Fe3CoNi12 in P4/mmm by SevenNet-0 (machine-learned potential) → formation energy -0.02 eV/atom
hexagonal Ga2PbNi2 in P6_3/mmc, constrained to the Pt2PbGa2 lattice by HSE06 → density of states within about 0.2 eV of the Fermi level 0.382 states/eV per atom
trigonal Mg3S2Te in P-3m1, under uniaxial strain of -1% in the [11-20] direction by TASK → calculated band gap 1.90 eV
orthorhombic NiPtRhMn in Pmmm by r2SCAN (remark: doubtful) → formation energy -0.33 eV/atom
rhombohedral Y5P in R-3m by PBEsol → bulk modulus 45 GPa
rhombohedral Al3Ag3Ni in R3m by PBEsol → volume 15.3 Å³/atom
hexagonal ZnMn3Ge2 in P6/mmm by SevenNet-0 (machine-learned potential) → bulk modulus 71 GPa
tetragonal Al4Ru5Nb in P4/mmm, under 6 GPa pressure by r2SCAN → volume 13.5 Å³/atom